At the HSE06 level, Br8CaMnSn2 (P2/m) shows a calculated minimum direct band gap of 3.26 eV and a calculated band gap in the presence of spin-orbit coupling of 3.18 eV.
According to r2SCAN, IrNbRhW (I-4m2) has a niobium 4d density of states at the Fermi energy per eV per niobium atom of 0.77, a tungsten 5d density of states at the Fermi energy per eV per tungsten atom of 0.85, a rhodium 4d density of states at the Fermi energy per eV per rhodium atom of 0.33 and an iridium 5d density of states at the Fermi energy per eV per iridium atom of 0.40.
According to r2SCAN, TaW (Cmme) has a C44 of 97.7 GPa, a C55 of 120 GPa and a C66 of 68.8 GPa.
According to r2SCAN, Ag2CuZn6 (C2/c) has a formation enthalpy of 0.00 eV/atom.
At the r²SCAN+U shifted to the HSE06 gap level, Li2Mn2NiO8Ti (C2/m) shows a calculated offset of the absorption onset above the band gap of 0.63 eV, a photon energy at which the direct absorption coefficient reaches 10 μm⁻¹ of 3.68 eV, a direct-transition absorption coefficient α(589 nm) of 0.00 per μm and a photovoltaic efficiency limit of a 0.5 μm film from direct optical transitions of 3.5 %.
At the r2SCAN level, CuRhSe4Sn (Imma) shows a r2SCAN band gap without spin-orbit coupling of 0.42 eV.
According to r²SCAN+rVV10, PbPuRb2S4 (P2/m) has an n-type DOS effective mass of 6.5 m₀, an effective DOS Nc (T = 300 K) of 4.1e+20 per cm³, a gap to the next-higher conduction band in the same spin channel of 0.07 eV, a mh* of 0.99 m₀, a hole DOS mass mdh of 1.2 m₀ and an effective density of states for holes at T = 300 K of 3.1e+19 per cm³.
According to r2SCAN, GdTl (P4/mmm) has a G of 23.0 GPa, a Young's modulus E of 60.9 GPa, a Poisson's ratio of 0.32, a mass density of 11 g/cc, a bulk modulus of elasticity of 56.9 GPa and a universal anisotropy index (5G_V/GR + KV/KR − 6) of 2.4.